First-principles data

LAK run on SnRhZr (P-62m, #189), r2SCAN structure finished: average Fermi velocity = 5.20 ×10⁵ m/s
LAK on r²SCAN geometries run on low-density amorphous InGaZnO₄ (5.53 g/cm³), Zn atom (bonded to 4 O at 1.89 to 2.10 Å), defect-free, quenched sample 7 (remark: such values missed their lab check; a learned potential made the glass) finished: C_Q (e²qQ/h) of ⁶⁷Zn = -19.5 MHz
DFT-HSE06 run on substitutional chlorine impurity (Cl_O) in amorphous In-Ga-Zn-O of composition In:Ga:Zn = 1:1:2, at an O site originally bonded to Ga at 1.90 Å, Zn at 2.08 Å, In at 2.09 Å, Zn at 2.25 Å, Fermi level at the conduction band minimum, against ½Cl2 and ½O2 (remark: a learned potential made the glass; not checked against measurements; one site in one model; includes a lasting rearrangement of the glass) finished: formation energy of the defect in the -1 charge state = 2.65 eV
RPBE on rescaled PBEsol geometries run on Mo (Im-3m), step along [1-10] on the (110) surface, unreconstructed, one layer high, from the vicinal (9 9 -2) surface with terraces 14.1 Å wide (remark: the same calculation in r2SCAN+rVV10 missed its lab check) finished: formation energy per step-edge period = 692 meV, ledge energy per unit length = 154.2 meV/Å
ωB97M-V//ωB97X-D3(BJ) run on gas-phase ligand-transfer reaction between MoO₂Cl₂ and SiH₃N(CH₃)₂ that yields MoO₂(N(CH₃)₂)Cl and SiH₃Cl (remark: not checked against measurements) finished: heat of reaction ΔH at 298 K = -31.0 kJ mol⁻¹, free enthalpy of reaction ΔrG at 100 °C and 1 bar = -26.8 kJ mol⁻¹, free enthalpy of reaction ΔrG at 200 °C and 1 bar = -25.4 kJ mol⁻¹, free enthalpy of reaction ΔrG at 300 °C and 1 bar = -23.9 kJ mol⁻¹, free enthalpy of reaction ΔrG at 400 °C and 1 bar = -22.3 kJ mol⁻¹
r²SCAN+rVV10 run on SrIrO₃/t-PbTiO₃ (P4mm)/SrIrO₃ (001) junction with IrO₂-terminated electrodes at zero bias (short circuit), 17 cation planes thick, ending in PbO, cubic perovskite SrIrO3 strained to fit the film, abrupt single-domain model, planes counted from the interface that the polarization points away from (remark: not checked against measurements) finished: average cation Bader charge in cation layer 1 = 1.44 e, average cation Bader charge in cation layer 2 = 2.30 e, average cation Bader charge in cation layer 3 = 1.43 e, average cation Bader charge in cation layer 4 = 2.30 e, average cation Bader charge in cation layer 5 = 1.43 e, average cation Bader charge in cation layer 6 = 2.30 e
r²SCAN+rVV10 run on Si0.5Ge0.5(100), with OH on each dimer's Si and H on its Ge, on alternate sides of the row, reaction Ge-H* + BuSH → Ge-SBu* + H2 (BuSH = butanethiol), 1.22 nm² cell (remark: not checked against measurements; one random arrangement of the alloy) finished: adsorbed-product state energy with respect to the isolated reactants = -0.86 eV, net reaction energy with reactants and products at infinite separation = -0.81 eV, E_des of the gaseous product = 0.05 eV
DFT-r2SCAN run on MoP (P-6m2, #187), freestanding (0001) thin film (t = 1.75 nm), 11 atomic layers, both faces Mo-terminated, with 5.5 N atoms/nm² adsorbed in an ordered layer on the top face, 300 K, current along [11-20] (remark: not checked against measurements) finished: ballistic conductance per unit width G/W = 9.91 G₀/nm, Sharvin conductance per unit area = 0.439 ×10¹⁵ S/m², bulk-normalized ballistic conductance per area = 0.732, σ/σ_bulk in the constant relaxation time approximation with τ = τ_bulk = 0.403, fraction of the adsorbate-free film's ballistic conductance along the same lattice direction = 0.794
DFT-r2SCAN run on magnesium-doped ZrO₂ in the polar Pca2_1 phase, Mg on 3.12% of cation sites with compensating V_O on 1.56% of O sites, (111) film at +1% biaxial strain, one quasi-random Zr31MgO63 cell, uniform polarization reversal through the tetragonal structure (remark: the same calculation in r2SCAN+rVV10 missed its lab check; real films switch at far lower fields) finished: ideal coercive field from the steepest point of the switching energy profile, forward = 8.1 MV/cm, homogeneous-switching coercive field from the path's steepest slope, backward = 5.8 MV/cm
DFT-r2SCAN run on TiN (Fm-3m, #225), in shear on (110) along [001], other stresses relaxed (remark: not checked against measurements; approximate; only a few wavevectors were tested) finished: Cauchy stress at the first lattice instability (soft-phonon type) = 52.8 GPa, shear strain (engineering) at the first loss of stability = 28.9 %
ωB97M-V//r²SCAN+rVV10 run on β-Si₃N₄(0001) substrate with reactive-site densities of 6.0 NH₂/nm² and 6.0 NH/nm², reaction N-Zr(NMe2)3* + NH3 → N-Zr(NH2)(NMe2)2* + HNMe2 (co-reactant's ligand exchange; following N-H* + Zr(NMe2)4 → N-Zr(NMe2)3* + HNMe2; the grafted Zr is bonded to one NH and one NH2 of the surface), 1.50 nm² cell (remark: not checked against measurements) finished: precursor-state adsorption energy before reaction (negative = bound) = -0.65 eV, net reaction energy including product desorption, from separated reactants to separated products = 0.26 eV, reaction energy for the lowest-energy site found, between separated reactants and separated products = -0.02 eV, reaction energy from separated reactants to adsorbed products, before desorption = -0.45 eV, desorption energy of the gas-phase product = 0.71 eV
rev-vdW-DF2 run on SiFI₃ on the silicon-terminated (021) surface of C49-phase TiSi₂ (lattice parameters a < c < b) (remark: some starts fell apart, so it may be short-lived) finished: zero-point energy change on adsorption (ΔZPE) = 0.02 eV, net adsorbate charge (Bader partitioning of the electron density) = -0.01 e, adsorbate-induced work function change, one adsorbate per 1.36 nm² = 0.06 eV, harmonic ν_max of the adsorbate = 856 cm^-1
DFT-r2SCAN run on Ti substituting for Si at the coincidence interface of C54 TiSi2(001) with bcc Ta(110), one antisite atom per 1.18 nm², matched at 6:15 surface cells, rotated by 10.7°, Ta strained by 1.6% and 0.2%, with a the shortest axis and c the longest (remark: not checked against measurements; an idealized interface, with no sites tried inside the Ta; the conductor would break within itself first) finished: free-surface segregation energy of an antisite atom in TiSi₂, segregated to the TiSi₂ fracture surface (negative if bound) = -1.96 eV
LC-ωPBE-D3(BJ)/SMD//B3LYP-D4 run on aqueous cleavage of the Si-H bond of Si(OSiH3)3-H (a cluster model of silicon's native oxide) by HF with H3O⁺, 3 further explicit waters, etchant at 1 mol/L, its parts already together, associative path (remark: this method missed its lab check; the change with temperature is unreliable) finished: lg(k/s⁻¹) per bond from Eyring theory at 80 °C and c(preassociated etchant) = 1 mol/L = -4.0
ωB97M-V//ωB97X-D3(BJ) run on the gas-phase dissociation InHCl2 → InCl2 + H (remark: not checked against measurements) finished: bond dissociation energy D_0 = 2.89 eV
DLPNO-CCSD(T)/CBS//B3LYP-D4 plus ωB97M-V/SMD solvation run on conversion of Ga(OH)₂(OGaF(OH)(H₂O))(H₂O) into GaF(OH)₂(H₂O) and Ga(OH)₃(H₂O) by reaction with H₂O in water, undissociated molecules at 1 mol/L in pure water, no explicit solvent (remark: checked against only a few measurements) finished: Gibbs free energy of reaction at 25 °C = 30.4 kJ mol⁻¹